Computed values

Formula & System & Functional & Remark & Result \\
\hline
amorphous HfO$_{2}$ film surface with an areal OH density of 6.7/nm² & tris(cyclopentadienyl)lanthanum adsorbed on a full inhibitor layer of (dimethylamino)trimethylsilane (bound by SiMe3(NMe2) + H* → SiC3H9* + C2H7N; 2.5 per nm²), less one molecule per cell,, 1.19 nm² slab cell, gas phase at 10 Pa & transition-state theory on optB88-vdW//r2SCAN+rVV10 & not checked against measurements; one patch of a glass that a learned potential made; with estimated vibrations & log10 of the equilibrium fractional coverage of the molecular (non-dissociated) precursor state at 250 °C, ignoring its reactions -0.9 \\
W (110), bare & H2 adsorbed on a full inhibitor layer of 1,3-dimethylimidazol-2-ylidene (bound by IMe → C5H7N2* + ½ H2; 3.4 per nm²), 1.48 nm² slab cell, gas phase at 10 Pa & transition-state theory on r2SCAN+rVV10 & this method missed its lab check on layers' densities and losses & log10 of the equilibrium fractional coverage of the molecular (non-dissociated) precursor state at 250 °C, ignoring its reactions -7.4 \\
Ru (0001), bare & triisobutylaluminium adsorbed on a full inhibitor layer of (dimethylamino)trimethylsilane (bound by SiMe3(NMe2) → SiC5H14N* + ½ H2; 1.9 per nm²), less one molecule per cell,, 1.57 nm² slab cell, gas phase at 10 Pa & transition-state theory on optB88-vdW//r2SCAN+rVV10 & not checked against measurements; with estimated vibrations & log10 of the equilibrium fractional coverage of the molecular (non-dissociated) precursor state at 250 °C, ignoring its reactions 0.0 \\
bare TiN(100) & MoO2Cl2 adsorbed on a full inhibitor layer of 1,2-ethanedithiol (bound by ethanedithiol → C2H5S2* + ½ H2; 3.4 per nm²), 1.78 nm² cell, gas at 10 Pa & transition-state theory on rev-vdW-DF2//r2SCAN+rVV10 & not checked against measurements; the inhibitors move aside, over an unknown barrier; the reference layer relaxed to a lower form; with estimated vibrations & log10 of the equilibrium fractional coverage of the molecular (non-dissociated) precursor state at 400 °C, ignoring its reactions -2.8 \\